With PBEsol ΔSCF on HSE06 geometries, we obtain for an O atom (bonded to 3 Hf at 1.97 to 2.66 Å; 2.8 Å from the defect's centre; 2.5 Å into the amorphous HfO2 from the SiO2/HfO2 interface nearest the channel's upper face) at an O vacancy (charge 0; 2.9 Å into the amorphous HfO2 from the SiO2/HfO2 interface nearest the channel's upper face) in a stack of HfO2/SiO2 on Si(110) (remark: atoms' shifts narrowly missed their lab check; one small model of the interface; includes this model's interface dipole; not converged with the cell's size) a shift in the oxygen 1s binding energy from its average in the interior of the amorphous SiO₂ on the channel's upper face in the structure without the defect of -2.07 eV and an initial-state part of the O 1s CLS referenced to the defect-free amorphous SiO₂ mean line on the channel's upper face of -0.61 eV.
With HSE06 on r2SCAN geometries, we obtain for ZnO (P63mc) at a doping level of 1.2×10²¹ cm⁻³ (2.78% substitution of Zn by Nb) (periodic array of neutral dopants, undoped r2SCAN lattice, site symmetry m, no SOC) (remark: not checked against measurements; another form is close in energy, and other methods may prefer it; unreliable, as the coarse k-mesh may polarize the carriers falsely) a VB edge exchange splitting (minority spin minus majority spin) of 0.018 eV and a CB edge exchange splitting (minority spin minus majority spin) of 0.130 eV.
With r2SCAN+rVV10, we obtain for the band of the twist of SiH2 bonded to two O (mixed with the bend of OH bonded to two Zn; one mode per cell) at the reacting site after the step O-H* + O-SiH2(NHtBu)* → (O)2SiH2* + tBuNH2 (earlier: SiH2(NHtBu)2 binds at O-H and loses NHtBu as tBuNH2) on amorphous InGaZnO₄ slab bearing 6.9 OH per square nanometer of surface (cell covering 1.2 square nanometres) (remark: not checked against measurements; one small patch, and a learned potential made the glass; the product may have lower forms) an out-of-plane IR intensity per cell of 4.2 km/mol.
Calculations on H₂O₂-driven scission of the Hf–O bond of Hf(OH)₃–OY(OH)₂(H₂O), a cluster model of doped or mixed HfO₂, in aqueous solution without O–O scission (3 extra explicit H2O, [etchant] = 1 M, incoming ligand coordinates to the metal first) with ωB97M-V/SMD//B3LYP-D4 (remark: this method missed its lab check; includes the metal's uptake of water; the metal may hold too few waters; forms with a further bridge, which can be much lower, were left out) yield a reactant complex (RC) electronic energy relative to infinitely separated reactants of -182.8 kJ/mol, an electronic energy ΔE of transition state 1 (hydrogen transfer and Hf–O bond formation) referenced to the free reactants of -155.8 kJ/mol, a ΔE_elec(separated reactants → IM1, bond unbroken, new metal-bound group other than H2O) of -196.3 kJ/mol, an electronic energy of TS2 (2 H transfers) relative to the separated reactants of -163.4 kJ/mol, an electronic energy of IM2 (uncleaved, with a new non-water group attached to the metal) relative to the sum of the isolated reactant energies of -200.7 kJ/mol and an electronic energy of TS3 (Hf-O bond cleavage) relative to the separated reactants of -137.4 kJ/mol.
Calculations on an O vacancy with 2 H atoms added near the interface between Al₂O₃ and GaN(0001) (4.8 Å into amorphous Al₂O₃ from interface 1 (Ga face, (0001), of GaN)) with HISS (remark: one site in one model; not checked against measurements) yield an E_bind(2 H) referenced to free atoms, positive for binding, q = 0 for both initial and final states of 4.88 eV and a binding energy relative to 2 atomic H (positive if bound), EF = E_VBM + Eg of GaN of 4.88 eV.
Calculations on a Ga atom (neighbours O at 1.85, 1.87, 1.87 and 1.90 Å; nearest metal Ga at 2.97 Å; 2.41 Å from the defect) at interstitial H (charge +1; as a hydroxyl; nearest metals Ga at 2.4 Å, Ga at 2.7 Å, Ga at 3.1 Å, Ga at 3.3 Å and Ga at 3.3 Å) in amorphous Ga2O3 with HSE06 ΔSCF on r2SCAN geometries (remark: not checked against measurements; a learned potential made the glass; without the cell's charged background, about 0.2 eV higher per unit of positive charge) yield a Ga 2p XPS binding energy shift vs. the mean over Ga atoms in the defect-free film of 0.72 eV.
Calculations on tetragonal (P42/nmc) HfO2 with Y on 12.5% of the cation sites, Ge on 6.25% of the cation sites and compensating vacancies on 3.12% of the O sites (stress-free, one quasi-random Hf26Y4Ge2O62 cell) with DFT-LDA (remark: the same calculation in r2SCAN+rVV10 missed its lab check; the tetragonal cell is distorted, and is tetragonal only on average) yield an average clamped static dielectric constant of 31.6, a lowest principal clamped static permittivity ε^S of 26.5, an intermediate principal static κ at fixed strain of 32.9 and a highest principal static k value at fixed strain of 35.4.
With PBE0-D3(BJ) on r2SCAN+rVV10 geometries, we obtain for the reaction Ge-O + HBr → Ge-Br + H-O of one molecule with one Ge-O bond in amorphous phase of GeO₂ (a single typical 1.74 Å bond between the attacked Ge (bound to 4 O) and the leaving O (bound to 2 Ge, bond angle 127°)) (remark: a learned potential made the glass) a calculated supercell bandgap at the Γ point prior to insertion of the molecule of 6.01 eV and a calculated Eg(Γ) of the cell in the reactant complex of 4.80 eV.
With r2SCAN+rVV10 on r2SCAN geometries, we obtain for (111) cleavage with He occupying interstitial sites on the fracture plane in Ir (space group No. 225) (He areal density 3.91 nm⁻², i.e. 1 per 4 in-plane primitive cells, uncharged cell, interlayer spacing 2.22 Å at the cut) (remark: not checked against measurements) a segregation energy per He atom from the bulk to the relaxed fracture surface (negative for an embrittler) of -6.61 eV, a relative change in relaxed cleavage energy compared with the pristine crystal of -70.1 % and a relaxed cleavage energy (sum over both faces) of 1.761 J/m^2.
With r2SCAN+rVV10, we obtain for AlN (wurtzite), Mg content 8.33% and Hf content 8.33% of cation sites (+2% biaxially strained (0001) film, disorder represented by a single Al₄₀Mg₄Hf₄N₄₈ SQS, concerted polarization flip through the flat-layered hexagonal structure) a V/N_cation at the transition state of 19.79 Å³, a c/a (TS) of 1.351 and a calculated band-gap energy (at the transition state) of 2.37 eV.
Calculations on substitutional Ca on the Y site next to substitutional N on the O site in cubic Y₂O₃ (space group No. 206) (charge -1, spin 1/2, on the Y site with 6 O at a mean 2.28 Å, about C1 symmetry, nucleus: O with 3 Y at 2.23 to 2.29 Å and 1 Ca at 2.31 Å, 3.03 Å from the atom with the most spin) with r2SCAN on HSE06 geometries yield a CQ(¹⁷O) of -0.42 MHz and a spin-up minus spin-down electron count in the atom's Voronoi cell of 0.018 electrons.
Calculations on interstitial oxygen close to the interface of Al₂O₃ with the (0001) face of 4H-SiC (C-face 4H-SiC(0001̄)/Al₂O₃ interface 2, 5.0 Å on the 4H-SiC side, 1 C + 2 Si coordination for charge +2, 3 Si coordination for charge -2) with HISS (remark: one site in one model; one charge is only metastable; the same calculation in HSE06 missed its lab check) yield a defect level (+2/+1) above EV of 4H-SiC of -0.14 eV.
With RPBE//rev-vdW-DF2, we obtain for the reaction O2* → 2 O* on Al/Cu-terminated η2-CuAl(001) (axes b < c < a) (remark: the saddle has no imaginary mode on a rigid slab; it probably has a faster way to split; the saddle is mainly another motion than the bond's breaking) a forward barrier Ea,fwd, referenced to the adsorbed reactant of 0.05 eV and an ETS relative to the gas-phase reactant of -2.76 eV.
Calculations on the Hf site occupied by Y in a stack of amorphous HfO₂ between two TiN(001) contacts (mixed N/O site (1 N, 5 O), 2.4 Å from the electrode's outermost plane at interface 1, 8.6×10¹³ cm⁻²) with r2SCAN meta-GGA (remark: one site in one model; another form of the defect shifts it differently; only its sign was checked against measurements) yield a shift of the metal/oxide barrier for electrons (positive toward higher effective work function) of 0.32 eV.
Calculations on Ge substituting for Al at the Σ3 (112)[11̄0] symmetric tilt grain boundary in RhAl with the CsCl structure (Al substitutional site, 1.3 Å off the boundary plane, 1 solute/0.87 nm²) with r2SCAN meta-GGA (remark: not checked against measurements) yield a solute binding energy relative to a substitutional site in bulk RhAl, negative if bound of -0.54 eV.
Calculations on the gas-phase dissociation SePh2 → SePh + Ph with ωB97M-V//ωB97X-D3(BJ) (remark: not checked against measurements) yield a D_0 of 3.04 eV.